## MgCu2Al (P63/mmc)
DFT-r2SCAN results
nearest neighbours (Cu–Al): 2.48 Å
nearest neighbours (Mg–Cu): 2.62 Å

## monoclinic PON (Cc)
DFT-r2SCAN results
nearest neighbours (P–N): 1.53 Å
nearest neighbours (P–O): 1.56 Å

## triclinic C32H16F12N6O4S8Zn (P-1)
r2SCAN+rVV10 results
nearest neighbours (Zn–O): 2.07 Å

## monoclinic CaNiF4 (C2/c)
r2SCAN+U results
nearest neighbours (Ni–F): 1.96 Å
nearest neighbours (Ca–F): 2.25 Å

## monoclinic HgSO4·3H2O (Cc)
r2SCAN+rVV10 results
nearest neighbours (H–O): 0.98 Å
nearest neighbours (S–O): 1.48 Å
nearest neighbours (Hg–O): 2.26 Å

## tetragonal CoRh5Ir4 (P4/mmm)
DFT-r2SCAN results
nearest neighbours (Co–Rh): 2.59 Å
nearest neighbours (Ir–Ir): 2.69 Å
nearest neighbours (Rh–Rh): 2.69 Å

## Cs2ThCl8 (C2/m)
r2SCAN+rVV10 results
nearest neighbours (Cl–Cl): 2.06 Å
nearest neighbours (Th–Cl): 2.68 Å
nearest neighbours (Cs–Cl): 3.36 Å

## orthorhombic Rb3OBr (Pnma)
r2SCAN+rVV10 results
nearest neighbours (Rb–O): 2.58 Å
nearest neighbours (Rb–Br): 3.44 Å